{"formula": "PtNi3Si5", "sg": "P3m1, #156", "case": "V_Ni^0 center (next to 1 Pt and 7 Si), pure-element reservoirs, 36-atom supercell", "xc": "DFT (r2SCAN)", "formation energy [eV]": 2.08}
{"formula": "Mg2Cd2ZnTe5", "sg": "Cm", "case": "neutral Cd vacancy (site 2 of 2), 40-atom cell, from the pure elements", "xc": "DFT (r2SCAN)", "formation energy [eV]": 2.99}
{"formula": "BeZn6S4Te3", "sg": "Cm, #8", "case": "Be_i^0 center, pure-element reservoirs, 28-atom supercell", "xc": "AM05", "remark": "doubtful: it includes the strain energy of another functional's geometry", "formation energy [eV]": 2.46}
{"formula": "Y6ScAlN8", "sg": "R-3m, #166", "case": "N_i^0 center, pure-element reservoirs, 48-atom supercell", "xc": "DFT (PBEsol)", "formation energy [eV]": 1.31}
{"formula": "LaHfAu2Ga2", "sg": "Amm2, #38", "case": "Hf_Ga^0 center, pure-element reservoirs, 24-atom supercell", "xc": "PET-OMAD-S (machine-learned potential)", "formation energy [eV]": 1.70}
{"formula": "La2CuZnSi2", "sg": "P-6m2, #187", "case": "V_Si^0 center (next to 3 Zn), pure-element reservoirs, 24-atom supercell", "xc": "DFT (PBEsol)", "formation energy [eV]": 2.42}
{"formula": "Zr3MoRu2Si3", "sg": "Cm", "case": "neutral Si vacancy (next to 1 Mo, 2 Ru and 6 Zr), 27-atom cell, from the pure elements", "xc": "r2SCAN+D3(BJ)", "formation energy [eV]": 4.25}
{"formula": "Cu9Zn2Ge", "sg": "P4/mmm, #123", "case": "V_Cu^0 center (site 3 of 4), pure-element reservoirs, 48-atom supercell", "xc": "DFT (PBEsol)", "formation energy [eV]": 1.16}
{"formula": "Pt5TlAs", "sg": "P4/mmm, #123", "case": "V_Tl^0 center, pure-element reservoirs, 28-atom supercell", "xc": "DFT (PBEsol)", "formation energy [eV]": 1.72}
{"formula": "La2AgBi", "sg": "P4/mmm, #123", "case": "La_i^0 center, pure-element reservoirs, 32-atom supercell", "xc": "DFT (r2SCAN)", "formation energy [eV]": 1.93}
{"formula": "Nb2SC MAX phase", "case": "V_C^0 center, pure-element reservoirs, 32-atom supercell", "xc": "rSCAN", "remark": "doubtful: it includes the strain energy of another functional's geometry", "formation energy [eV]": 1.05}
{"formula": "Pb2Sn2S3Te", "sg": "P-1, #2", "case": "S_Pb^0 center, pure-element reservoirs, 32-atom supercell", "xc": "DFT (PBEsol)", "formation energy [eV]": 1.89}
{"formula": "LaY2In", "sg": "I-4m2, #119", "case": "V_La^0 center, pure-element reservoirs, 36-atom supercell", "xc": "DFT (r2SCAN)", "formation energy [eV]": 1.37}
{"formula": "Cr4NiGaS8", "sg": "F-43m, #216", "case": "Ni_Cr^0 center, pure-element reservoirs, 28-atom supercell", "xc": "optPBE-vdW", "remark": "doubtful: it includes the strain energy of another functional's geometry", "formation energy [eV]": 1.04}
{"formula": "CaPt2", "sg": "P63/mmc, #194", "case": "V_Pt^0 center (site 1 of 2), in the platinum-rich limit, using a cell of 36 atoms", "xc": "r2SCAN+SOC", "remark": "doubtful: it includes the strain energy of another functional's geometry", "formation energy [eV]": 1.50}
{"formula": "In2GaBSb4", "sg": "Pmm2, #25", "case": "Ga_In^0 center, pure-element reservoirs, 32-atom supercell", "xc": "DFT (PBEsol)", "formation energy [eV]": -0.23}
{"formula": "K5F4Cl", "sg": "R-3m, #166", "case": "V_K^0 center (site 2 of 3), pure-element reservoirs, 40-atom supercell", "xc": "DFT (r2SCAN)", "formation energy [eV]": 5.41}
{"formula": "In7P4Sb3", "sg": "P1, #1", "case": "V_P^0 center (site 3 of 4), pure-element reservoirs, 28-atom supercell", "xc": "vdW-DF-cx", "formation energy [eV]": 1.95}
{"formula": "SrRh2Sn2", "sg": "P4/nmm, #129", "case": "Rh_Sn^0 center (4-fold site), pure-element reservoirs, 30-atom supercell", "xc": "hybrid DFT (HSE06)", "remark": "doubtful: it includes the strain energy of another functional's geometry", "formation energy [eV]": 1.45}
{"formula": "Sc2SeS", "sg": "R3m, #160", "case": "V_Sc^0 center (site 2 of 2), pure-element reservoirs, 52-atom supercell", "xc": "AM05", "remark": "doubtful: it includes the strain energy of another functional's geometry", "formation energy [eV]": 2.14}
{"formula": "Mg14InGa", "sg": "P4/mmm, #123", "case": "N_i^0 center, pure-element reservoirs, 64-atom supercell", "xc": "MACE-MPA-0 (machine-learned potential)", "formation energy [eV]": -1.24}
{"formula": "LiMnSb", "sg": "P4/nmm, #129", "case": "Li_Mn^0 center, pure-element reservoirs, 24-atom supercell", "xc": "hybrid DFT (HSE06)", "remark": "doubtful: it includes the strain energy of another functional's geometry", "formation energy [eV]": 0.24}
{"formula": "Au2Ag", "sg": "I41/amd, #141", "case": "Au_i^0 center, in the gold-rich limit, using a cell of 24 atoms", "xc": "DFT (PBEsol)", "formation energy [eV]": 4.58}
{"formula": "Al5As4Sb", "sg": "Imm2, #44", "case": "Li_i^0 center, pure-element reservoirs, 30-atom supercell", "xc": "SG4", "formation energy [eV]": 0.09}
{"formula": "Sc14HfTi", "sg": "Amm2, #38", "case": "V_Sc^0 center (site 1 of 7), pure-element reservoirs, 32-atom supercell", "xc": "DFT (r2SCAN)", "formation energy [eV]": 1.92}
{"formula": "In5GaAs3Sb3", "sg": "Cm, #8", "case": "V_Sb^0 center (next to 4 In), pure-element reservoirs, 36-atom supercell", "xc": "BEEF-vdW", "remark": "doubtful: it includes the strain energy of another functional's geometry", "formation energy [eV]": 1.28}
{"formula": "Ag2SnSb", "sg": "P21/m, #11", "case": "H_i^0 center, pure-element reservoirs, 32-atom supercell", "xc": "r2SCAN+SOC", "remark": "doubtful: it includes the strain energy of another functional's geometry", "formation energy [eV]": 0.72}
{"formula": "RuCu3Al4", "sg": "P4/mmm, #123", "case": "V_Cu^0 center (site 2 of 3), pure-element reservoirs, 32-atom supercell", "xc": "rev-vdW-DF2", "remark": "doubtful: it includes the strain energy of another functional's geometry", "formation energy [eV]": 0.18}
{"formula": "Pb2SnS2Te", "sg": "P3m1", "case": "neutral Sn-on-Pb antisite (site 2 of 4), 36-atom cell, from the pure elements", "xc": "PET-OMat-S (machine-learned potential)", "formation energy [eV]": 0.19}
{"formula": "Nb5Ge", "sg": "Cmmm, #65", "case": "V_Ge^0 center, in the germanium-rich limit, using a cell of 24 atoms", "xc": "SevenNet-0 (machine-learned potential)", "remark": "doubtful: it relaxed to a cell whose proportions differ from the given one's by over 8%", "formation energy [eV]": 2.78}
{"formula": "Fe4NiGa2", "sg": "R-3m", "case": "neutral Ni-on-Fe antisite (next to 7 Fe, 4 Ga and 3 Ni), 28-atom cell, from the pure elements", "xc": "PET-OMat-S (machine-learned potential)", "formation energy [eV]": -0.07}
{"formula": "Hf4Nb2TiC7", "sg": "Imm2, #44", "case": "V_Hf^0 center (site 1 of 4), pure-element reservoirs, 28-atom supercell", "xc": "SevenNet-0 (machine-learned potential)", "formation energy [eV]": 6.49}